Computed values

Formula; Space group; System; Method; Remark; Result
Hg2SiS4; I-42m; (100) surface, 8.7 Å film; rMS-RPBEl; -; E_vac − E_VBM 6.2 eV
BaAg4Sb2(100) slab; P42/mnm; 8.5 Å film; hybrid DFT (HSE06); doubtful: it includes the strain energy of another functional's geometry; specific surface energy 0.5 J/m²
purple plague (AuAl2); Fm-3m; -; hybrid DFT (HSE06); doubtful; N(E) within ~0.4 eV of E_F 0.301 states/eV per atom
W3P2N; P-62c; -; DFT-PBEsol; -; N(E) within ~0.4 eV of E_F 0.495 states/eV per atom
Au4In(100) slab; I4/m; 6.6 Å film; TM; -; WF 4.6 eV
Ti2InS(11-20) slab; R3m; 5.0 Å film; DFT (r2SCAN); -; calculated bandgap 0.0 eV
Ga8As5Sb3; P-4; -; DFT (LDA); -; calculated electronic gap between occupied and empty levels 0.000 eV
HfZrSbAs(11-20) slab; P-3m1; 7.7 Å film; DFT (r2SCAN); -; specific surface energy 1.4 J/m²
Hf2Zr2S7Se; P3m1; Br atom occupying a S lattice site (Br_S) (site 1 of 7), 1 in 28; PET-OMat-S+D3(BJ) (machine-learned potential); -; energy of substitution -0.1 eV
Ca2BiSb; R3m; -; r2SCAN+SOC; -; N(E) within ~0.2 eV of E_F 0.147 states/eV per atom
chalcopyrite CuGaTe2; I-42d; Mn atom occupying a Cu lattice site (Mn_Cu), 1 in 8; v2-sregTM; -; "total magnetic moment per cell 4.066 μB; highest spin moment of any atom 3.956 μB"
CoSi4; P3121; Ni atom occupying a Co lattice site (Ni_Co), 1 in 6; DFT-PBEsol; -; energy of substitution 0.6 eV